First-principles data

r2SCAN+U predicts that Mg$_3$VO$_4$ [Pm-3m] has a ρ of 4.08 g/cc and an energy relative to competing phases of 18 meV/atom.

r2SCAN+U predicts that WO$_2$F [C2/c] has a ρ of 6.59 g/cc and an energy relative to competing phases of 60 meV/atom.

r2SCAN+rVV10 gives MoTeSe [Cm] a ρ of 7.19 g/cc, an energy relative to competing phases of 12 meV/atom and a cohesive energy of 4.25 eV/atom.

r2SCAN+rVV10 predicts that Zr$_{10}$Sn$_3$Bi$_3$ [P-62m] has a ρ of 8.54 g/cc, an energy relative to competing phases of 7 meV/atom, a cohesive energy of 5.43 eV/atom and a DOS at E$_F$ of 0.62 per eV per atom.

DFT (r2SCAN) predicts that Er5Ge3C [P63/mcm] has a ρ of 9.13 g/cc, an energy relative to competing phases of 15 meV/atom and a DOS at E$_F$ of 0.68 per eV per atom.

DFT (r2SCAN) gives Ca$_2$MgIr$_2$ [Immm] a ρ of 7.57 g/cc, an energy relative to competing phases of 15 meV/atom, a cohesive energy of 4.45 eV/atom and a DOS at E$_F$ of 0.51 per eV per atom.

DFT (r2SCAN) gives C14 Laves phase TiFe2 [P63/mmc] a ρ of 6.64 g/cc, an energy relative to competing phases of 7 meV/atom, a cohesive energy of 4.88 eV/atom and a DOS at E$_F$ of 0.51 per eV per atom.

DFT (r2SCAN) gives Fe$_7$Co$_4$Ga [P-1] a ρ of 8.27 g/cc, an energy relative to competing phases of 53 meV/atom, a cohesive energy of 4.67 eV/atom and a DOS at E$_F$ of 0.42 per eV per atom.

r2SCAN+rVV10 predicts that BaSn3O4 [P-62c] has a ρ of 6.08 g/cc, an energy relative to competing phases of 43 meV/atom and a cohesive energy of 4.88 eV/atom.

r2SCAN+U predicts that AgFeMo$_2$O$_8$ [P2/c] has a ρ of 5.64 g/cc and an energy relative to competing phases of -7 meV/atom.

DFT (r2SCAN) gives HgCd2Te3 [Cc] a ρ of 6.34 g/cc, an energy relative to competing phases of 4 meV/atom and a cohesive energy of 2.01 eV/atom.

DFT (r2SCAN) predicts that Y$_2$Co$_2$O$_7$ [Fd-3m] has a ρ of 5.72 g/cc, an energy relative to competing phases of 17 meV/atom and a cohesive energy of 5.77 eV/atom.

DFT (r2SCAN) gives pyrochlore Y2Ge2O7 [Fd-3m] a ρ of 5.93 g/cc, an energy relative to competing phases of -48 meV/atom and a cohesive energy of 6.12 eV/atom.

DFT (r2SCAN) predicts that ZnSiAsP [I2$_1$2$_1$2$_1$] has a ρ of 4.11 g/cc, an energy relative to competing phases of 8 meV/atom and a cohesive energy of 3.43 eV/atom.

r2SCAN+rVV10 predicts that NbIBr2Cl [Immm] has a ρ of 4.55 g/cc, an energy relative to competing phases of 25 meV/atom and a cohesive energy of 3.54 eV/atom.

r2SCAN+rVV10 gives InSbTe$_2$ [R3m] a ρ of 6.24 g/cc, an energy relative to competing phases of 135 meV/atom, a cohesive energy of 2.77 eV/atom and a DOS at E$_F$ of 0.05 per eV per atom.